DFT results

We ran r2SCAN+rVV10 on the reaction Si-H + NH3 → Si-NH2 + H2 of one molecule with one Si-H bond in hydrogenated a-SiC containing 42 atom % H (Si40C44H60 supercell) (at one 1.48 Å bond picked as typical, with the attacked Si bonded to 1 H, 1 C and 2 Si, and the leaving H to 1 Si, in the product) (remark: the glass is a bond-switching model) and found that its Bader charge of the attacked Si is 1.23 e and its Bader charge of the molecule's N is -1.60 e.
When C6H6 adsorbed on Ru(10-15) is calculated with detailed balance with unit sticking on RPBE//rev-vdW-DF2 (remark: the same calculation in rev-vdW-DF2 missed its lab check on binding energies), the log10 of the desorption rate constant in s⁻¹ (200 °C) is 6.7, the log10 of the desorption rate constant in s⁻¹ (300 °C) is 8.4 and the log10 of the desorption rate constant in s⁻¹ (400 °C) is 9.5.